DFT results

compound  space group  case  functional  remark  result
BaSb2O6  #162  Mo_Sb defect  r2SCAN with HSE06 band edges  -  (0/-) thermodynamic transition level above the valence band edge 4.59 eV; (0/-) thermodynamic transition level below the conduction band edge 0.23 eV
cubic BeSe(110)/trigonal GeO2(10-10)  -  -  r2SCAN+rVV10 with HSE06 band edges  -  valence band lineup (BeSe measured from GeO2) 3.23 eV; conduction band lineup (BeSe measured from GeO2) 1.13 eV
BaPtIO6  #149  -  r²SCAN  -  hole effective mass mh* in the (001) plane 18 m_e; c-axis hole mass mh,c 39 m_e
Rb3FeSe4  C2  -  r2SCAN+rVV10 shifted to the HSE06 gap  -  RI (long-wavelength limit) 2.23; electronic dielectric constant 4.99; n(589 nm) 2.52; zero-frequency electronic birefringence Δn(0) 0.375; birefringence at 589 nm 0.539; direct-transition absorption onset at α = 1 × 10⁴ cm⁻¹ 1.78 eV
CaIrInSn  #12  -  r²SCAN  -  magnitude of the Ir quadrupole coupling constant 133 MHz; maximum iridium nuclear quadrupole resonance (NQR) frequency 73.0 MHz
SrTiOsO6  #5  -  r²SCAN  -  spacing between the uppermost valence band and the next one of like spin 0.19 eV
Zr3Au on an InGaAs2(001) substrate  -  -  r2SCAN with HSE06 band edges  this method failed its lab check  electron barrier height -0.24 eV; hole barrier height 0.76 eV
RbNiP  #11  -  r2SCAN+rVV10  -  magnetization M 0.00 μB per atom
Pr2O2Te  #139  N_O defect, at the allowed chemical potentials that minimize its formation energy  r2SCAN with HSE06 band edges  further charges may be stable  ΔEf(q = -1) with the Fermi energy at the VBM 1.60 eV
Sc2TeS2  #71  -  r2SCAN+rVV10  -  volume V at T = 300 K 25.06 A^3/atom; ρ(300 K) 3.73 g/cc; bulk modulus without zero-point or thermal effects 54 GPa; K(T = 0 K) 54 GPa; K(T = 300 K) 53 GPa; heat capacity Cp at 300 K 115.0 J/(mol K)
KLiCrCl6  #5  -  r2SCAN + SOC  -  magnetocrystalline anisotropy (MCA) 0.017 meV per magnetic atom
La4IrZn3  #123  -  r²SCAN  -  formation enthalpy -0.42 eV per atom
amorphous InGaZnO4  -  Mo on In's site, mean over sites  HSE06  this method failed its lab check; a learned potential made the glass; often metastable  (2+/+) thermodynamic transition level above the valence band edge 2.57 eV; (2+/+) thermodynamic transition level below the conduction band edge 0.12 eV; (+/0) thermodynamic transition level above the valence band edge 3.26 eV; (+/0) thermodynamic transition level below the conduction band edge -0.57 eV; (2+/0) thermodynamic transition level above the valence band edge 2.91 eV; (2+/0) thermodynamic transition level below the conduction band edge -0.22 eV
amorphous Sb22Te65Se13  -  -  r2SCAN with HSE06's shift  -  calculated Tauc band gap 0.863 eV; n at 1550 nm 4.114
Ba2TaO4  C2/m  -  r2SCAN+rVV10  -  magnetization M 0.00 μB per atom
Cs2Sc2NpTe6  #12  -  r2SCAN+rVV10  -  E_hull 26 meV/atom